{"formula": "CsK5S6", "sg": "Amm2", "xc": "hybrid DFT (HSE06)", "remark": "doubtful: it includes the strain energy of another functional's geometry", "ΔE_mix vs. P-62m KS and P-62m CsS [meV/atom]": 6.659}